According to r2SCAN meta-GGA, Ca5 Ir3 N8 Sr2 (#99) has a site magnetic moment (max.) of 0.26 Bohr magnetons, a magnetization of 0.05 T, a magnitude of the spin polarisation of the Fermi-level density of states of 35 % and an energy of the lowest non-ferromagnetic order relative to the ferromagnetic state of -34 meV per magnetic atom.